DFT (PBEsol) run on TaZr5 (P-62m), on the lattice of Ti5Ta finished: lowest optical phonon at the zone centre (negative if imaginary) = -87.69 cm⁻¹
PET-OMat-S (machine-learned potential) run on Al2CuNi2 (P3m1) finished: lowest optical phonon at the zone centre (negative if imaginary) = 133.1 cm⁻¹
r²SCAN+D3(BJ) run on NbMoSSe3 (P3m1) finished: lowest optical phonon at the zone centre (negative if imaginary) = 24.31 cm⁻¹
DFT (PBEsol) run on Hg3Zn3S4Se2 (P3m1) finished: lowest optical phonon at the zone centre (negative if imaginary) = 20.40 cm⁻¹, mean lattice thermal conductivity at 300 K = 1.769 W/(m K), lattice thermal conductivity across the c axis at 300 K = 2.144 W/(m K), mean lattice thermal conductivity at 300 K with a single isotope of each element = 1.797 W/(m K)
r2SCAN meta-GGA run on Al2B5N6P (R3m) finished: lowest optical phonon at the zone centre (negative if imaginary) = 115.1 cm⁻¹
PET-OMat-S (machine-learned potential) run on ScBa2O3F (P4/nmm), -2.4% uniaxial strain along [001] finished: lowest optical phonon at the zone centre (negative if imaginary) = 43.70 cm⁻¹
PET-OMat-S+D3(BJ) (machine-learned potential) run on Mo2WS4Te2 (Cm), +2% uniaxial strain along [010] finished: lowest optical phonon at the zone centre (negative if imaginary) = 86.31 cm⁻¹
DFT (PBEsol) run on ordered Mg0.5Cd0.25Zn0.25Te (Cm) finished: lowest optical phonon at the zone centre (negative if imaginary) = 32.79 cm⁻¹, mean electronic relative permittivity = 7.009, long-wavelength refractive index (mean over directions) = 2.647
DFT (PBEsol) run on ordered Zr3ZnAl0.5In1.5 (I4mm), on the lattice of Ti6Zn2AlIn3 finished: lowest optical phonon at the zone centre (negative if imaginary) = 98.43 cm⁻¹
rVV10 run on FeSi-type RuSi, -3% uniaxial strain along [001] finished: lowest optical phonon at the zone centre (negative if imaginary) = 151.7 cm⁻¹
EAM (force field) run on omega-phase Nb, +1.5% uniaxial strain along [1-100] finished: lowest optical phonon at the zone centre (negative if imaginary) = -175.9 cm⁻¹
HSE06 hybrid DFT run on TaNiSi (F-43m), +1% biaxial strain in the (001) plane finished: lowest optical phonon at the zone centre (negative if imaginary) = 231.9 cm⁻¹